Simulation summary

Al2O3 (R3m), +1.2% uniaxial strain along [0001] | HSE06@PBE | calculated band gap: 5.97 eV [experiment: unstrained Al2O3 (α, R-3c): band gap 8.8 eV (direct)]